DFT results

crystal; space group; case; functional; remark; result
orthorhombic MnAsSiO; #51; -; PBEsol; not the ground state; "D(E) averaged from about 0.2 eV below to about 0.2 eV above EF 0.584 states/eV per atom; spin polarisation near the Fermi level -13.57 %; max. atomic spin moment ms 2.850 μB"
orthorhombic Ru3Cr; #25; -; MS-PBEl; -; "D(E) averaged from about 0.2 eV below to about 0.2 eV above EF 0.951 states/eV per atom; average Fermi velocity 3.946 10⁵ m/s"
hexagonal SnInCu2Ni2; #187; -; WC; -; D(E) averaged from about 0.2 eV below to about 0.2 eV above EF 0.348 states/eV per atom
tetragonal NiPt3; #123; +1.6% axial strain along [001] at fixed cross-section; PBEsol; -; "D(E) averaged from about 0.2 eV below to about 0.2 eV above EF 1.486 states/eV per atom; average Fermi velocity 3.249 10⁵ m/s; spin polarisation near the Fermi level -25.77 %; max. atomic spin moment ms 0.835 μB; strain energy 3.207 meV/atom; stress along the uniaxial loading direction (positive for tension) 4.895 GPa"
WC-type NbN; -; shear strain of +4.5% between the [11-20] and [1-100] directions; PBEsol; -; "D(E) averaged from about 0.2 eV below to about 0.2 eV above EF 0.107 states/eV per atom; strain energy 13.05 meV/atom; τ 8.816 GPa"
monoclinic Hf2TaS3Se3; #8; constrained to the TaPt2S3Se3 lattice; mBEEF; -; D(E) averaged from about 0.2 eV below to about 0.2 eV above EF 0.292 states/eV per atom
trigonal GaInNSb; #156; at 6 GPa; v2-sregTM; -; D(E) averaged from about 0.2 eV below to about 0.2 eV above EF 0.289 states/eV per atom
CoPt2Zn; P4mm; -; HSE06; -; "D(E) averaged from about 0.2 eV below to about 0.2 eV above EF 0.296 states/eV per atom; spin polarisation near the Fermi level -4.31 %; max. atomic spin moment ms 2.344 μB"
orthorhombic Co2IrNb; #38; -2% uniaxial strain parallel to [010]; optB88-vdW; -; D(E) averaged from about 0.2 eV below to about 0.2 eV above EF 0.819 states/eV per atom
Au3Cu; Pmmn; -; rMS-RPBEl; -; "D(E) averaged from about 0.2 eV below to about 0.2 eV above EF 0.290 states/eV per atom; relative energy E_rel (reference: Pm-3m structure) 15.43 meV/atom"
Cs2VBr4I2; I4/mmm; -; PBEsol; doubtful: the cells may be in different spin or electronic states, so their differences needn't come from the stated change; D(E) averaged from about 0.2 eV below to about 0.2 eV above EF 0.762 states/eV per atom
rhombohedral Ni3PtCa2; #166; -; HISS; -; "D(E) averaged from about 0.2 eV below to about 0.2 eV above EF 0.327 states/eV per atom; polycrystalline shear modulus in the Voigt-Reuss-Hill approximation 48.20 GPa; Young's modulus (Voigt–Reuss–Hill average) 125.8 GPa; elastic stiffness constant C11 169.6 GPa; elastic stiffness constant C12 68.03 GPa; elastic stiffness constant C13 76.42 GPa"